Computed values

Calculations on wurtzite CuCl [P6<sub>3</sub>mc, no. 186] (uniaxial ε_[1-100] = +1.6%, ε<sub>⊥</sub> = 0) with r2SCANh yield a calculated minimum direct band gap of 1.835 eV. In the lab, unstrained CuCl (F-43m) shows a band gap of 3.4 eV.
Calculations on cubic ZrPtSi [F-43m, no. 216] (-1.5% isotropic strain within the (001) plane) with LDA yield a calculated minimum direct band gap of 1.799 eV.
With GW (G0W0@PBEsol), we obtain for cubic PbTiO3 [Pm-3m] a calculated minimum direct band gap of 3.107 eV.
Calculations on orthorhombic GeSnO<sub>3</sub> [Amm2, no. 38] with PBEsol0 yield a calculated minimum direct band gap of 3.981 eV.
Calculations on rutile SnO<sub>2</sub> (+2% isotropic strain within the (001) plane) with GLLB-SC yield a calculated minimum direct band gap of 2.404 eV. When unstrained SnO2 (rutile, P42/mnm) is measured, the band gap is 3.5 eV.
Calculations on orthorhombic HfSnS<sub>4</sub> [Pmmn, no. 59] with HSE06@PBE yield a calculated minimum direct band gap of 1.761 eV.
Calculations on a sheet of Hf<sub>2</sub>S<sub>3</sub>Se with PBE yield a calculated minimum direct band gap of 0.866 eV.
Calculations on α-quartz GeO<sub>2</sub> with HSE06 yield a calculated minimum direct band gap of 5.160 eV. Experimentally, it has a band gap of 6.6 eV (hexagonal, quartz type).
With PBE, we obtain for tetragonal MgGeO<sub>2</sub> [P4/nmm, no. 129] a calculated minimum direct band gap of 2.220 eV.
With r²SCAN, we obtain for Rh2O3(II)-type In<sub>2</sub>O<sub>3</sub> a calculated minimum direct band gap of 1.584 eV. When In2O3 (Ia-3) is measured, the optical gap is 3.75 eV (undoped).
Calculations on 2H-GaAs with HSE06 yield a calculated minimum direct band gap of 0.933 eV. Experimentally, GaAs (F-43m) has a band gap of 1.42 eV (298 K, direct).
Calculations on tetragonal Hf<sub>2</sub>PbSiO<sub>8</sub> [I-4m2, no. 119] with HSEsol yield a calculated minimum direct band gap of 3.798 eV.
With HSE06@PBE, we obtain for paraelectric LiNbO3 [R-3c] (+2% uniaxial strain along [1-100]) a calculated minimum direct band gap of 4.547 eV. In the lab, unstrained LiNbO3 (R3c) shows a smallest direct gap of 4.0 eV (single crystal, 298 K, direct transition).
Calculations on orthorhombic InI [Cmcm, no. 63] with rev-vdW-DF2 yield a calculated minimum direct band gap of 1.245 eV.
Calculations on MgHgAl4O8 [F-43m] with PBE0@PBE yield a calculated minimum direct band gap of 4.802 eV.
With r²SCAN, we obtain for Tl3Br2I [P-6m2] (+1% uniaxial strain along [0001], other dimensions held) a calculated minimum direct band gap of 2.130 eV.